{"compound": "Rb6TaNbSe6Te2", "space_group": "Cm", "method": "mTASK", "directionally averaged hole effective mass (harmonic mean) [m₀]": 1.794}
{"compound": "Hf2TiTe6", "space_group": "No. 164", "system": "I-for-Te substitution (site 1 of 3), sublattice concentration 1/24", "method": "BEEF-vdW", "density of states within about 0.4 eV of the Fermi energy [states/eV per atom]": 0.414}
{"compound": "FrLiHgSe2", "space_group": "I-4m2", "system": "Cl substituting for Se, 1 in 10", "method": "r2SCAN+D3(BJ)-ATM", "substitution energy E_sub [eV]": -0.16}
{"compound": "Ru3CoNi2", "space_group": "No. 8", "system": "(010) surface plane, thickness t = 5.2 Å", "method": "r²SCAN", "magnetization M [μ_B/atom]": 0.67}
{"compound": "1T-silicon ditelluride", "system": "Pb-for-Si substitution, sublattice concentration 1/9", "method": "r2SCAN+D3(BJ)", "substitution energy E_sub [eV]": 0.10}
{"compound": "Sr2Rh2Ga3", "space_group": "No. 12", "system": "Ni-for-Rh substitution, sublattice concentration 1/8", "method": "LDA", "remark": "doubtful: the cells may differ in a second way, such as a distortion that only some of them made, so their differences needn't come from the stated change", "density of states within about 0.4 eV of the Fermi energy [states/eV per atom]": 0.451}
{"compound": "NaCuTiF6", "space_group": "No. 149", "method": "HSE06", "mass per unit volume [g cm⁻³]": 3.622, "average nearest-neighbor distance ⟨dNN⟩ [Å]": 1.967, "a [Å]": 5.314, "unit-cell parameter c [Å]": 4.656, "average distance from Na to its 6 nearest neighbors [Å]": 2.292, "average distance from Cu to its 6 nearest neighbors [Å]": 2.253}
{"compound": "HfGe4SiN8", "space_group": "No. 160", "method": "PBE0", "calculated largest gap near EF [eV]": 3.455, "calculated E_LUMO − E_HOMO [eV]": 3.455}